DFT results

With RPBE//r2SCAN+rVV10, we obtain for the reaction BuCN → C5H8N* + H* (by C-H scission; BuCN = pentanenitrile) on pristine W(110) (supercell area of 1.13 nm²) (remark: not checked against measurements) a reaction energy to the adsorbed products, relative to the separated reactants of -2.04 eV. Calculations on the surface reaction cyclo[CH(SiCl)CHCHCHCH](ads) → Cp(ads) + SiCl(ads) on Si-terminated hexagonal MoSi2(10-11) with rev-vdW-DF2 (remark: not checked against measurements) yield a reaction energy at infinite separation of the adsorbed species of 0.35 eV.